At the DFT (r2SCAN) level, the (10-10) face of Zr5NiGe3 (space group P63/mcm, No. 193) (NM calculation) shows a WF of 4.16 eV.